Simulation summary

Cd3Hg2ZnTe6 (#8), (001) in-plane biaxial strain of +3%
functional: HSE06
theoretical energy gap: 0.71 eV

Ba4CaO5 (I4/m)
functional: HSE06
remark: doubtful
effective mass of electrons: 0.54 m_e

KMgSbBr2Cl4 (C2)
functional: r2SCAN
ΔEf: -1.60 eV atom⁻¹

Pd8Ge (#139)
functional: PET-MAD-S 1.6 (machine-learned potential)
remark: without LO-TO splitting
highest-frequency Γ mode without LO–TO splitting: 204 cm-1

SiGe (#156)
functional: r2SCANh
theoretical energy gap: 1.18 eV
measured: Si0.5Ge0.5 (alloy, amorphous): optical gap = 1.43 eV (film, hydrogenated a-Si,Ge:H, about 50 at.% Ge, magnetron sputtered, Tauc plot)

Hf2Ti4AuSb (#6)
functional: r2SCAN
theoretical energy gap: 0.00 eV

Mg5Zn (#38)
functional: r2SCAN
theoretical energy gap: 0.00 eV

AgI4 (#12)
functional: SCAN+rVV10
remark: doubtful: the average over energy may be far from the value at the Fermi level itself, and can even change the other way
DOS near EF (about ±0.2 eV): 0.454 states/eV per atom